beta-Ga2O3 (010) (clean surface), surface Ga atom (bonded to 4 O, and to Cl of the adsorbate; 0.3 Å below the adsorbate-free surface's top heavy atom) beside reacted HfCl4 (split into Cl3Hf (on Ga and O) and Cl (on Ga)), areal coverage of 0.73 per square nanometer by PBEsol ΔSCF on r2SCAN+rVV10 geometries (remark: its lab check passed, but had no case like this; the surface is metastable, as it has a lower form; its calibration, in a metal, may not carry over; other products may be lower) -> EB(Ga 2p3/2) (adsorbate-free surface E_vac = 0, calibrated to one experimental line) 1123.04 eV